DFT results

formula  symmetry  system  theory  remark  result
beta-trisilicon tetranitride  -  Ti interstitial defect, q = 0, S = 1, ~C_i  PBEsol on HSE06 geometries  this charge is never the stable one  total spin-up minus spin-down population of the N atoms 0.33 electrons; total spin-up minus spin-down population of the Si atoms 0.17 electrons; total spin-up minus spin-down population of the Ti atoms 1.50 electrons
•N=Si2 center near the Si3N4 interface with polar GaN surfaces  -  2.4 Å into the amorphous Si3N4 from interface 2, the N face, (000-1), of GaN against Si3N4, total charge 0, reaction: N-H + H′2 → N-H′ + HH′  r2SCAN+rVV10  one path at one site in one model; an end point may not be fully relaxed; not checked against measurements  final-state energy minus the summed energies of the separate neutral passivated site and gas-phase H2 molecule 0.26 eV
elementary step NH2* → NH* + H* on NH-precovered Mo(110) (12.5 NH/nm²)  -  in-plane cell area 1.12 nm²  optB88-vdW//rev-vdW-DF2  not checked against measurements; the layer rearranges into a higher form than its reference, and a lower one may exist  reaction energy with each species adsorbed separately -0.30 eV
AbA-BaB-AbA heterostack of bilayer MoS2 beneath monolayer WS2  -  sites labeled bottom to top, uppercase for anions and lowercase for cations, strained to the same lattice parameter  rev-vdW-DF2  not checked against measurements  cell parameter a 3.166 angstrom; E_b per interface 22.77 meV Å⁻²; Δφ (electrostatic potential in vacuum, above minus below) 35.1 mV; P_2D (out of plane, positive upward) 0.311 pC/m
clean (111) facet of Pt  -  reaction MoCl5 → MoCl4* + Cl* at a full inhibitor layer of ethanol (bound by EtOH → C2H5O* + ½ H2; 4.2 per nm²), less one molecule per cell,, A = 1.67 nm² per cell  optB88-vdW//r2SCAN+rVV10  not checked against measurements; the inhibitors move aside, over an unknown barrier  reaction energy with the products still adsorbed, referenced to the separated reactants -1.41 eV
V_O + 2 H near the a-HfO2/a-InGaZn4O7 interface  -  within non-crystalline InGaZn4O7, 6.7 Å from interface no. 1  HISS  one site in one model; a lower structure may be missing; the passivant doesn't stay bonded at the defect; includes a wider rearrangement of the stack; not checked against measurements  total binding energy with respect to 2 isolated H atoms (positive = stable), Fermi level at the a-InGaZn4O7 valence band edge 10.43 eV; total energy gain from adding 2 free H atoms, with the Fermi level in the middle of the gap of amorphous InGaZn4O7 7.04 eV
wurtzite AlN  P63mc  Si on Al's site next to interstitial N, in its lowest form at each charge  DFT-HSE06  the pair may not be bound; not checked against measurements  relaxation volume (charge state +2, electron reservoir at the VBM) 9.2 Å3; charge-state +2 relaxation volume, Fermi level pinned to the conduction band edge 23.2 Å3; sensitivity of the defect formation energy to biaxial tensile strain in the (001) plane, charge state +2, electron chemical potential at the VBM -27 meV/%; lowest slope of formation energy vs. tensile strain among defect orientations, uniaxial stress along [100], charge +2, Fermi level at the valence band maximum -43 meV/%; max ∂E_form/∂ε for [100] uniaxial stress, tension positive, maximum taken over orientations, charge state q = +2, ε_F = VBM 57 meV/%
amorphous InGaZnO4 of low density (5.53 g/cm³)  -  Ga atom (bonded to 5 O at 1.85 to 2.05 Å), defect-free, quenched sample 5  LAK on r2SCAN geometries  such values missed their lab check; a learned potential made the glass  C_Q (e²qQ/h) of ⁷¹Ga -22.1 MHz
pseudomorphic Os overlayer on Re(0001)  -  -  rev-vdW-DF2  the same calculation in r2SCAN+rVV10 missed its lab check on wetting  differential formation energy per atom of monolayer 1, unstrained bulk metal reference (wetting if negative) -0.14 eV; formation energy per atom of monolayer 2 relative to the unstrained bulk metal 0.23 eV; formation energy per atom of monolayer 3 relative to the unstrained bulk metal 0.00 eV; Δγ = (E_ML/sub − E_sub − N E_bulk)/A -0.34 J/m^2; mean adatom binding energy in the first ML, gas-phase atom reference (positive = bound) 8.85 eV; burial energy per atom of the first monolayer, below the substrate's top layer 0.10 eV
MgCp2 adsorbed on α-cristobalite SiO2(101) with 2.4 OSiMe3 and 2.4 OH per nm²  -  coverage 0.61 per nm², intact  HSE06-D3//r2SCAN+rVV10  not checked against measurements; one of several forms of this termination  adsorbate binding energy E_b (more negative = stronger binding) -0.51 eV
TiPt8  No. 139  (101) surface orientation, [11-1] transport direction, no grain boundaries, purely diffuse surface scattering  r2SCAN + a Boltzmann size-effect model  not checked against measurements; its bulk resistivity comes from a calculation that missed its lab check  resistivity at 295 K for a film thickness of 5 nm 21.7 micro-ohm cm; resistivity at 295 K for a film thickness of 10 nm 17.2 micro-ohm cm; resistivity at 295 K for a film thickness of 20 nm 14.8 micro-ohm cm
clean (0001) facet of Ru  -  reaction C4H10O3P* + H2O → BuPO3H2 + OH* at a full inhibitor layer of butylphosphonic acid (bound by BuPO3H2 → PC4H10O3* + ½ H2; 5.7 per nm²), 1.57 nm² supercell, gas pressure 10 Pa  transition-state theory on optB88-vdW//r2SCAN+rVV10  r2SCAN+rVV10 missed its lab check on layers' densities and losses; a higher saddle may lie on the way; a lower path may exist; includes a rearrangement of the surface  Arrhenius parameter E_a for the rate constant from the adsorbed state at 250 °C 1.72 eV; log10 of the rate constant from the adsorbed state in s⁻¹ at 250 °C -3.3
freestanding (112)-oriented tetragonal ZrO2 (P42/nmc) thin film with a thickness of 8 cation layers  -  Miller indices referred to a 3.6 × 3.6 × 5.2 Å cell, 1 NH3 adsorbed per 37 Å² surface cell on each side  r2SCAN on r2SCAN+rVV10 geometries  not checked against measurements; it may have no barrier to the lower form; only metastable  surface energy σ (mean of both faces, relative to the crystal and free NH3 at 0 K) 1.05 J/m^2; E_rel w.r.t. monoclinic P21/c bulk and NH3(g) at 0 K 381.6 meV per cation; binding energy per adsorbed NH3 relative to the pristine film (negative for favorable binding) -1.537 eV
C substituting for one Pd atom in the first layer of the Pd(111) surface  -  C moves off-site on relaxation  BEEF-vdW on rescaled rev-vdW-DF2 geometries  the same calculation in rev-vdW-DF2 missed its lab check on pure metals  formation energy of substitutional C at the Pd site with respect to CH4(g) − 2 H2(g) and Pd(s) 2.15 eV; segregation energy relative to the equivalent site 4.5 Å below the surface (negative if this site is favored) -0.52 eV
the gas-phase dissociative electron attachment e⁻ + SiH2(SiMe3) → SiH2 + SiMe3⁻  -  -  ωB97M-V//ωB97X-D3(BJ)  not checked against measurements  0 K thermochemical limit for the reaction 1.53 eV
otherwise H-covered 4H-SiC(000-1)  -  reaction SiH2Cl2(g) → SiH2Cl* + Cl* (dissociative adsorption) at two neighbouring top atoms (bare C and bare C), 0.98 nm² cell  transition-state theory on RPBE//r2SCAN+rVV10  r2SCAN+rVV10 missed its lab check on barriers; a barrierless path may exist; a spin crossing wasn't calculated; its electronic state is in doubt  log10(rate/s⁻¹) per free site from the gas at 1 Torr, 1100 °C -0.7; log10(rate/s⁻¹) per free site from the gas at 1 Torr, 1350 °C -0.2; log10(rate/s⁻¹) per free site from the gas at 1 Torr, 1600 °C 0.3
gaseous Zn(CH2SiMe3)Cl  -  name: chloro(trimethylsilylmethyl)zinc  binary-encounter-Bethe (BEB) theory on Hartree-Fock orbitals with an ωB97M-V threshold  not checked against measurements  electron-impact total ionization cross section (TICS) at 10 eV 0.0144 Å²; electron-impact total ionization cross section (TICS) at 12 eV 0.365 Å²; electron-impact total ionization cross section (TICS) at 15 eV 2.31 Å²; electron-impact total ionization cross section (TICS) at 20 eV 7.02 Å²; electron-impact total ionization cross section (TICS) at 30 eV 13.6 Å²; electron-impact total ionization cross section (TICS) at 50 eV 18.9 Å²
wurtzite GaN  P63mc  Mn on Ga's site, neutral, 4 unpaired electrons  DFT-PBEsol  from a small supercell, whose images affect the defect strongly; sensitive to a small gap between the defect's levels  smallest eigenvalue of the on-site force-constant matrix of Mn 9.5 eV/Å²; intermediate principal on-site spring constant k_mid of manganese 16.0 eV/Å²; largest eigenvalue of the on-site force-constant matrix of Mn 16.6 eV/Å²
the C40 NbSi2(0001) / 6.7 Cl atoms per nm² / C40 NbSi2(0001) junction  -  listed from the bottom up, close-packed rows parallel  DFT-PBEsol  the same calculation in r2SCAN missed its lab check; an idealized interface; the parted faces rebuild  lowest work of separation over all cuts 0.64 J/m^2
gas-phase dissociative electron attachment e⁻ + SiH(OEt)2 → SiH(OEt) + OEt⁻  -  -  B2GP-PLYP-D3(BJ)//ωB97X-D3(BJ)  not checked against measurements  0 K thermochemical limit for the reaction 1.76 eV
a 4-atom Pd cluster on Si(111), with one CH3 on each top Si atom  -  lowest form found, unreacted with the surface  rev-vdW-DF2  the same calculation in r2SCAN+rVV10 missed its lab check; may include a change of the surface itself; an atom lies within the surface; includes the cost of raising sunken adatoms to the surface; a much lower form may have been missed; rests on an intact structure that is metastable against reacting with the surface  average adatom–adatom binding energy per atom of the cluster, isolated-adatom reference (positive = attractive) -1.13 eV; E_detach (one atom to an isolated adatom) -0.48 eV
gaseous CrBr3  -  -  ωB97M-V//PBE0-D3(BJ)  -  E_BS(M_S = 1/2) − E(S = 3/2) 93.7 kJ/mol
gas-phase dissociative ionization e⁻ + HfPhCl3 → HfPhCl2 + Cl⁺ + 2 e⁻  -  -  ωB97M-V//ωB97X-D3(BJ)  not checked against measurements  0 K thermochemical limit for the reaction 18.38 eV
amorphous phase of In-Ga-Zn-O with 2:1:2 cation stoichiometry  -  O atom (bonded to 1 In, 2 Ga and 1 Zn; 2.98 Å from the defect) at an O vacancy (charge +2; the missing O was bonded to 1 In, 1 Ga and 1 Zn; nearest metals Zn at 2.3 Å, Ga at 2.7 Å, In at 3.0 Å, In at 3.1 Å and Ga at 3.4 Å)  DFT-r2SCAN  such values missed their lab check; a learned potential made the glass  ¹⁷O C_Q -3.19 MHz; quadrupolar asymmetry parameter η_Q 0.40